| formula | space group | case | theory | remark | result |
|---|---|---|---|---|---|
| HfSiO4 | I41/amd | Si on Hf's site next to a vacancy of Hf, charge -1, spin 1/2, about C1 symmetry, nucleus: Hf with 8 O at 1.98 to 2.36 Å, 2.36 Å from the atom with the most spin | r²SCAN on HSE06 geometries | - | spin density integrated over the atom's Voronoi cell -0.009 electrons |
| beta-Ga2O3 | C2/m | Ti on Ga's site, charge 0, spin 1/2, on the Ga site with 6 O at a mean 2.00 Å, about Cs symmetry, nucleus: Ga with 6 O at 1.93 to 2.07 Å, 3.07 Å from the atom with the most spin, mean of 2 alike | PBEsol on HSE06 geometries | - | spin density integrated over the atom's Voronoi cell 0.015 electrons |
| monoclinic HfO2 | P21/c | F on O's site next to Lu on Hf's site, charge -1, spin 1/2, on the O site with 3 Hf at a mean 2.08 Å, about C1 symmetry, nucleus: Hf with 6 O at 2.07 to 2.28 Å and 1 F at 2.16 Å, with the most spin | DD-PBE0 on HSE06 geometries | - | spin density integrated over the atom's Voronoi cell 0.278 electrons |
| cubic yttrium oxide | - | Y-site Cu (Cu_Y), charge +1, spin 1/2, on the Y site with 6 O at a mean 2.28 Å, about C1 symmetry, nucleus: Y with 6 O at 2.21 to 2.44 Å, 2.33 Å from the atom with the most spin | HSE06 | - | spin density integrated over the atom's Voronoi cell -0.007 electrons; PAW-sphere s spin population of the atom -0.001 electrons; p contribution to the site's PAW-sphere spin magnetisation -0.005 electrons; d-projected spin magnetization within the atom's PAW sphere -0.008 electrons; f-electron spin density integrated over the atomic PAW sphere 0.001 electrons |
| sapphire (alumina) | - | Al-site Re (Re_Al), charge +1, spin 3/2, about C3 symmetry, nucleus: Re with 6 O at 1.98 to 2.02 Å, part of the defect and with the most spin | PBEsol on HSE06 geometries | - | spin density integrated over the atom's Voronoi cell 2.121 electrons |
| 4H-silicon carbide | P63mc | Si–Ti complex (Si_C–Ti_Si), 4H polytype, charge -1, spin 1/2, on the quasi-cubic site of C and the quasi-cubic site of Si, about Cs symmetry, nucleus: Si with 4 C at 1.84 to 1.89 Å, 3.16 Å from the atom with the most spin, mean of 2 alike | r²SCAN on HSE06 geometries | a mean over unlike nuclei or directions | spin density integrated over the atom's Voronoi cell 0.006 electrons |
| monoclinic zirconia | P21/c | Zr-site Os (Os_Zr), charge -3, spin 1/2, about C1 symmetry, nucleus: Zr with 7 O at 2.06 to 2.22 Å, 3.55 Å from the atom with the most spin | HSE06 | this charge is never the stable one | spin density integrated over the atom's Voronoi cell 0.003 electrons; PAW-sphere s spin population of the atom 0.001 electrons; d-projected spin magnetization within the atom's PAW sphere 0.002 electrons |
| diamond cubic silicon | - | Rh interstitial (Rh_i), charge +1, spin 1, about Td symmetry, nucleus: Si with 4 Si at 2.36 to 2.40 Å and 1 Rh at 2.75 Å, 2.75 Å from the atom with the most spin, mean of 6 alike | PBEsol on HSE06 geometries | not a gapped ground state in this method | spin density integrated over the atom's Voronoi cell 0.028 electrons |
| rutile titanium dioxide | - | Ti-site Ir (Ir_Ti), charge +2, spin 3/2, about D2h symmetry, nucleus: Ti with 6 O at 1.93 to 2.06 Å, 3.63 Å from the atom with the most spin, mean of 4 alike | PBEsol on HSE06 geometries | - | spin density integrated over the atom's Voronoi cell 0.007 electrons |
| alpha-quartz germanium dioxide | P3121 | F–F complex (F_O–F_O), charge +1, spin 1/2, about C1 symmetry, nucleus: F with 1 Ge at 1.79 Å, part of the defect, 2.18 Å from the atom with the most spin | PBEsol on HSE06 geometries | this charge is never the stable one | spin density integrated over the atom's Voronoi cell 0.105 electrons |
| zinc blende gallium phosphide | - | N–vacancy complex (N_P–V_Ga), charge -2, spin 1/2, about C1 symmetry, nucleus: P with 4 Ga at 2.36 to 2.41 Å, 7.45 Å from the atom with the most spin | DD-PBE0 on HSE06 geometries | - | spin density integrated over the atom's Voronoi cell 0.033 electrons |
| bixbyite indium oxide | Ia-3 | C–F complex (C_O–F_O), charge 0, spin 1/2, about C1 symmetry, nucleus: In with 4 O at 2.11 to 2.23 Å and 1 C at 2.17 Å, 2.17 Å from the atom with the most spin | r²SCAN on HSE06 geometries | this charge is never the stable one | spin density integrated over the atom's Voronoi cell 0.016 electrons |
| zinc-blende InP | F-43m | P on In's site next to Si on In's site, charge +2, spin 1/2, about Cs symmetry, nucleus: P with 1 Si at 2.28 Å and 2 In at 2.62 Å, with the most spin | HSE06 | - | spin density integrated over the atom's Voronoi cell 0.382 electrons; PAW-sphere s spin population of the atom 0.038 electrons; p contribution to the site's PAW-sphere spin magnetisation 0.190 electrons; d-projected spin magnetization within the atom's PAW sphere 0.002 electrons |
| β-silicon nitride | - | Al–Si complex (Al_Si–Si_N), charge +1, spin 1/2, on the N site with 3 Si at a mean 1.73 Å, about C1 symmetry, nucleus: Si with 3 N at 1.71 to 1.73 Å and 1 Si at 2.21 Å, 2.21 Å from the atom with the most spin | PBEsol on HSE06 geometries | this charge is never the stable one | spin density integrated over the atom's Voronoi cell 0.032 electrons |
| zinc blende GeSi | F-43m | Si-site Ni (Ni_Si), an ordered alloy, charge -2, spin 1, about C3v symmetry, nucleus: Ni with 4 Ge at 2.33 Å, part of the defect and with the most spin | r²SCAN on HSE06 geometries | - | spin density integrated over the atom's Voronoi cell 1.054 electrons |
| tetragonal SrTiO3 | I4/mcm | Ag on Ti's site, charge -1, spin 1, about C1 symmetry, nucleus: Ti with 6 O at 1.84 to 2.06 Å, 3.9 Å from the atom with the most spin, mean of 3 alike | HSE06 | some of the distortion may be the host's own | spin density integrated over the atom's Voronoi cell 0.019 electrons; PAW-sphere s spin population of the atom 0.003 electrons; p contribution to the site's PAW-sphere spin magnetisation 0.006 electrons; d-projected spin magnetization within the atom's PAW sphere 0.018 electrons |
| alpha-gallium nitride | - | Mn–Si complex (Mn_Ga–Si_Ga), charge +1, spin 2, about Cs symmetry, nucleus: Mn with 4 N at 1.94 to 2.09 Å, part of the defect and with the most spin | r²SCAN on HSE06 geometries | - | spin density integrated over the atom's Voronoi cell 3.742 electrons |
| MgO | Fm-3m | F on O's site next to N on O's site, charge +1, spin 1/2, about C2 symmetry, nucleus: F with 6 Mg at 2.17 to 2.25 Å, part of the defect, 2.98 Å from the atom with the most spin | HSE06 | - | spin density integrated over the atom's Voronoi cell -0.002 electrons; p contribution to the site's PAW-sphere spin magnetisation -0.001 electrons |
| alpha-quartz SiO2 | P3221 | C on O's site next to interstitial Na, charge 0, spin 1/2, about C1 symmetry, nucleus: Si with 3 O at 1.61 to 1.64 Å and 1 C at 1.82 Å, 1.82 Å from the atom with the most spin | HSE06 | - | spin density integrated over the atom's Voronoi cell 0.017 electrons; PAW-sphere s spin population of the atom -0.005 electrons; p contribution to the site's PAW-sphere spin magnetisation -0.004 electrons; d-projected spin magnetization within the atom's PAW sphere 0.007 electrons |
| hexagonal lanthanum oxide | - | Hf–Hf complex (Hf_La–Hf_La), charge +1, spin 1/2, about C1 symmetry, nucleus: La with 7 O at 2.40 to 2.85 Å, 5.08 Å from the atom with the most spin | PBEsol on HSE06 geometries | this charge is never the stable one | spin density integrated over the atom's Voronoi cell 0.056 electrons |
| cassiterite (tin dioxide) | - | In–Nb complex (In_Sn–Nb_Sn), charge +1, spin 1/2, about Cs symmetry, nucleus: Sn with 6 O at 2.05 to 2.08 Å, 4.77 Å from the atom with the most spin, mean of 2 alike | HSE06 | - | spin density integrated over the atom's Voronoi cell 0.000 electrons; d-projected spin magnetization within the atom's PAW sphere 0.001 electrons |
| diamond (carbon) | - | Si–vacancy complex (Si_C–V_C), charge -1, spin 1/2, about C2h symmetry, nucleus: Si with 6 C at 1.95 to 1.98 Å, part of the defect, 1.98 Å from the atom with the most spin | HSE06 | - | spin density integrated over the atom's Voronoi cell 0.016 electrons; PAW-sphere s spin population of the atom -0.009 electrons; p contribution to the site's PAW-sphere spin magnetisation -0.024 electrons; d-projected spin magnetization within the atom's PAW sphere 0.049 electrons |
| sinoite (disilicon dinitride oxide) | - | Si-site Bi (Bi_Si), charge 0, spin 1/2, about C1 symmetry, nucleus: Si with 1 O at 1.61 Å and 3 N at 1.68 to 1.75 Å, 4.83 Å from the atom with the most spin | r²SCAN on HSE06 geometries | - | spin density integrated over the atom's Voronoi cell 0.008 electrons |
| zinc-blende GaAs | F-43m | Pt on Ga's site, charge -2, spin 1/2, about Cs symmetry, nucleus: Ga with 4 As at 2.43 to 2.47 Å, 3.84 Å from the atom with the most spin, mean of 2 alike | DD-PBE0 on HSE06 geometries | - | spin density integrated over the atom's Voronoi cell 0.027 electrons |
| wurtzite aluminum nitride | - | Ga–vacancy complex (Ga_Al–V_N), charge 0, spin 1/2, about C1 symmetry, nucleus: Ga with 3 N at 1.97 to 2.00 Å, part of the defect and with the most spin | r²SCAN on HSE06 geometries | - | spin density integrated over the atom's Voronoi cell 0.267 electrons |
| HZO (HfZrO4) | Pc | N–W complex (N_O–W_Hf), polar orthorhombic phase, Hf and Zr in alternate (001) planes, charge -1, spin 1, on the O site with 2 Hf and 2 Zr at a mean 2.19 Å, about C1 symmetry, nucleus: Hf with 6 O at 2.06 to 2.24 Å and 1 N at 2.19 Å, 3.42 Å from the atom with the most spin | r²SCAN on HSE06 geometries | - | spin density integrated over the atom's Voronoi cell 0.012 electrons |